First-principles data

- clean GaAs(110), strained by +1.5% in its plane, reaction AsH3(g) → AsH2* + H* (dissociative adsorption; AsH2 goes to the Ga atom and H to the As atom) at two bonded surface atoms (bare Ga and bare As), 1.39 nm² cell: r2SCAN+rVV10 TS distance between the As and Ga atoms that become bonded 2.48 Å, TS distance between the H and As atoms that become bonded 1.79 Å, d(As–H) at the TS (bond cleaved) 1.85 Å, lower bound on ν$_{imag}$ at the transition state 835 cm-1